La₃Y₅S₈ (R3̄m, No. 166), S-site P (P_S) (next to 2 La and 4 Y), site fraction 1/16
functional: LDA
average DOS within approximately ±0.4 eV of the Fermi level: 0.440 states/eV per atom